Calculations on a (100)-oriented surface of CaAu2GaGe (calcium gold gallium germanide) [P4/nmm] (4.3 Å thick) with DFT (r2SCAN) (remark: doubtful) yield a density of electronic states g(E) within roughly 0.2 eV on either side of the Fermi level of 0.379 states/eV per atom.
Calculations on the (100) surface of H2MnOCl2 [Pnma] (4.4 Å film) with HSE12 yield an ionization potential of 7.14 eV.
With DFT (LDA), we obtain for the neutral Co vacancy (VCo) in YCo2Si2 (yttrium cobalt silicide) [I4/mmm] (25-atom supercell, referenced to the pure elements) (remark: doubtful: it includes the strain energy of another functional's geometry) a defect formation energy of 1.88 eV.
With DFT (r2SCAN), we obtain for a neutral Bi antisite on the Sr site (BiSr) in intermetallic SrCaAgBi [F-43m] (supercell size: 32 atoms) (remark: doubtful: the moment doesn't fit the electron count, so bands are partly filled on this k-mesh) a total magnetic moment per cell of 0.630 μB and a maximum local spin moment of 0.159 μB.
With DFT (r2SCAN), we obtain for a (101)-oriented surface of intermetallic Zr2Nb2Pd [I4/mmm] (9.8 Å thick) a surface energy σ of 2.22 J/m2.
Calculations on the (100) surface of CaRuRhC2 [I-4m2] (7.4 Å film) with SOGGA yield a density of electronic states g(E) within roughly 0.2 eV on either side of the Fermi level of 0.339 states/eV per atom.
Calculations on intermetallic IrPtCo6Ni2 [Pm] with PET-OMat-S (machine-learned potential) yield an enthalpy of formation of 0.06 eV per atom.
With PET-MAD-S 1.6 (machine-learned potential), we obtain for the (110) surface of Cs2KIrH6 [Fm-3m] (6.2 Å film) a surface energy σ of 0.30 J/m2.